First-principles data

formula & space group & case & theory & remark & result \\
\hline
VMo2O8 & P-3m1 & - & vdW-DF2 & - & cell volume per atom 15.9 Å³/atom \\
K3InBr4 & #139 & (100) surface, d_slab = 16.3 Å & HSE06 hybrid DFT & - & mean NN distance 3.283 Å; geometric slab thickness excluding atomic radii 13.36 Å; minimum interatomic distance 3.165 Å \\
Tl3Sb2AsTe6 & #12 & - & SOGGA & - & ΔH_mix relative to TlAsTe2 (R-3m) and TlSbTe2 (R-3m) 4.217 meV atom⁻¹ \\
Y5Hf3N8 & #166 & neutral Vac_Y (site 1 of 3), 32-atom supercell, referenced to the pure elements & TM & doubtful: it includes the strain energy of another functional's geometry & E_form 5.15 eV \\
NaCdSbS3 & #15 & - & r2SCAN meta-GGA & - & formation enthalpy -0.82 eV/atom \\
Fe2Co3Pt4 & #12 & - & r2SCAN meta-GGA & - & bulk elastic modulus 214 GPa \\
CoPtNiSi6 & #156 & neutral Vac_Ni, 36-atom supercell, referenced to the pure elements & DFT-LDA & doubtful: it includes the strain energy of another functional's geometry & E_form 2.92 eV \\
tetragonal YC2 & I4/mmm & (001) surface, 15.4 Å film & MS0 & - & work function 4.07 eV \\